Simulation summary

tetragonal ordered Ga$_{0.5}$Al$_{0.5}$As [P$\bar{4}$m2] by HSE06 -> calculated least direct gap 1.99 eV
CsW2O6 [Fd-3m] by r2SCAN, for the best-conducting or the mean polarisation (remark: above a zero of ε1 at 0.50 eV that is too damped to count) -> energy of the lowest plasmon for the best-conducting or the mean polarisation 5.68 eV
orthorhombic OsRuLu$_{4}$ [Cmmm] by r2SCAN -> formation energy -0.39 eV per atom
rhombohedral MgTeCl$_{6}$ [R$\bar{3}$] by an independent-particle absorption spectrum (r2SCAN+rVV10, shifted to G0W0's gap) -> birefringence at 230 nm 0.317, refractive index at 230 nm 2.67, calculated height of the onset of absorption above the band gap 0.17 eV
trigonal AlGe$_{2}$Se [P$\bar{3}$m1] by r2SCAN+rVV10 (remark: or more) -> hole mass in the heaviest direction 50 mₑ
tetragonal Rh$_{2}$RbP$_{2}$ [P4/mmm] by r2SCAN+rVV10 -> density 5.89 g/cm³, energy above competing phases 339 meV/atom, cohesive energy 4.41 eV/atom, states at Fermi level 0.46 per eV per atom
tetragonal InPd$_{2}$Mg$_{2}$ [P4/mbm] by r2SCAN -> calculated band gap 0.00 eV
PON [Pnma] by HSE06 (remark: without LO-TO splitting) -> highest zone-center phonon frequency 1584 cm⁻¹
Sn3Se2Br2 [R-3m] by HSE06 -> calculated least direct gap 0.68 eV
cubic ordered BaHf$_{0.5}$Ti$_{0.5}$O$_{3}$ [Fm$\bar{3}$m] by derived from a calculation of effective masses (r2SCAN on HSE06's structure, without spin-orbit coupling) -> complexity factor of the electrons 7.0
α-zirconium nitride iodide by r2SCAN -> electronic permittivity 5.94
monoclinic Ir$_{3}$Rh$_{6}$Ti [C2/m] by r2SCAN -> bulk modulus 296 GPa, shear modulus 168 GPa, Young's modulus 424 GPa